MS1 predicts that a (001)-oriented CoPt surface in P4/nmm, no. 129 (14.4 Å thick) has a density of states within about 0.2 eV of the Fermi level of 0.958 states/eV per atom, a spin polarisation near the Fermi level of -59.81 % and a largest spin moment on one atom of 2.086 μB.

r2SCAN meta-GGA gives the (001) surface of Ru2Si in C2/m (10.8 Å film) a density of states within about 0.2 eV of the Fermi level of 0.657 states/eV per atom.